Simulation summary

Sn4SeS3 (Pm-3m) / SevenNet-0 (machine-learned potential) (remark: doubtful: the cell and its end members may not have kept one structure) / SnSe–SnS mixing energy (Fm-3m endmembers as reference) 8.989 meV/atom
Sn2SeS (P4/mmm) / DFT-LDA (remark: doubtful: the cell and its end members may not have kept one structure) / SnSe–SnS mixing energy (Fm-3m endmembers as reference) 14.04 meV/atom